First-principles data

BeTlNaCl4 (space group P21/m); r2SCAN + SOC; valence spin splitting 0.00 meV; valence spin splitting coefficient α 0.00 eV Å; conduction spin splitting 0.00 meV; conduction spin splitting coefficient α 0.00 eV Å
Ca4K2Si8O21 (space group P-1); r2SCAN + SOC; valence spin splitting 0.00 meV; valence spin splitting coefficient α 0.00 eV Å; conduction spin splitting 0.00 meV; conduction spin splitting coefficient α 0.00 eV Å